RPA@r²SCAN gives Ca₄SeSF₄ (space group Cmmm, No. 65) a ΔH_f of -3.38 eV atom⁻¹. PET-OMat-S (machine-learned potential) gives MgLiNaSe₂ (space group P3m1, No. 156) a ΔH_f of -1.23 eV atom⁻¹.